{"formula": "HfCo4Al8", "sg": "C2/m, #12", "case": "neutral missing Co atom (VCo), pure-element reservoirs, 26-atom supercell", "xc": "DFT-PBEsol", "ΔEf [eV]": 1.93}
{"formula": "RbNiCl3", "sg": "P63/mmc", "case": "neutral Ni interstitial, 30-atom cell, from the pure elements", "xc": "DFT-PBE", "ΔEf [eV]": 1.77}
{"formula": "NaCuO", "sg": "I4/mmm", "case": "neutral Na vacancy, 36-atom cell, from the pure elements", "xc": "SevenNet-l3i5 (machine-learned potential)", "ΔEf [eV]": 2.00}
{"formula": "NbGe2", "sg": "P3212", "case": "neutral Ge vacancy, 27-atom cell, Nb-rich", "xc": "MS2", "remark": "doubtful: it includes the strain energy of another functional's geometry", "ΔEf [eV]": 1.41}
{"formula": "ZrTiS4", "sg": "P21/m", "case": "neutral S vacancy (next to 1 Ti and 2 Zr), 24-atom cell, from the pure elements", "xc": "SCAN", "remark": "doubtful: it includes the strain energy of another functional's geometry", "ΔEf [eV]": 2.36}
{"formula": "MgHf", "sg": "R-3m, #166", "case": "neutral missing Hf atom (VHf), 32-atom host supercell, Hf-rich regime", "xc": "DFT (r2SCAN)", "ΔEf [eV]": 2.10}
{"formula": "Sc2CSe", "sg": "R3m, #160", "case": "neutral missing Sc atom (VSc) (7-fold site), pure-element reservoirs, 28-atom supercell", "xc": "PW91", "remark": "doubtful: it includes the strain energy of another functional's geometry", "ΔEf [eV]": 5.08}
{"formula": "PdSe2", "sg": "Pbca, #61", "case": "neutral antisite Pd on the Se sublattice (PdSe), 24-atom host supercell, Se-rich regime", "xc": "MACE-MPA-0 (machine-learned potential)", "remark": "doubtful: it includes the strain energy of another functional's geometry", "ΔEf [eV]": 1.45}
{"formula": "Tl3AsSe3", "sg": "R3m", "case": "neutral As interstitial, 28-atom cell, from the pure elements", "xc": "PET-MAD-S 1.6 (machine-learned potential)", "ΔEf [eV]": 1.23}
{"formula": "RhCoAl2", "sg": "P4/mmm, #123", "case": "neutral missing Al atom (VAl), pure-element reservoirs, 32-atom supercell", "xc": "PET-OMat-S (machine-learned potential)", "ΔEf [eV]": 2.76}
{"formula": "stishovite (SiO2)", "sg": "P42/mnm", "case": "neutral Si vacancy, 24-atom cell, Si-rich", "xc": "MACE-MPA-0 (machine-learned potential)", "ΔEf [eV]": 13.46}
{"formula": "Ir2Pb2O7 pyrochlore", "case": "neutral interstitial Ir (Ir_i), pure-element reservoirs, 44-atom supercell", "xc": "MACE-MPA-0 (machine-learned potential)", "ΔEf [eV]": 4.02}
{"formula": "Ca3VCAs2", "sg": "P-6m2", "case": "neutral As-on-C antisite, 28-atom cell, from the pure elements", "xc": "DFT-PBE", "ΔEf [eV]": -2.35}
{"formula": "ordered In0.5Ga0.5P", "sg": "R-3m, #166", "case": "neutral antisite Ga on the P sublattice (GaP), pure-element reservoirs, 28-atom supercell", "xc": "DFT (r2SCAN)", "ΔEf [eV]": -0.11}
{"formula": "B2 IrAl", "sg": "Pm-3m, #221", "case": "neutral missing Al atom (VAl), 64-atom host supercell, Al-rich regime", "xc": "MACE-MPA-0 (machine-learned potential)", "ΔEf [eV]": 2.42}
{"formula": "TiSi3O8", "sg": "P2/m, #10", "case": "neutral interstitial O (O_i), pure-element reservoirs, 48-atom supercell", "xc": "DFT-PBEsol", "ΔEf [eV]": 2.75}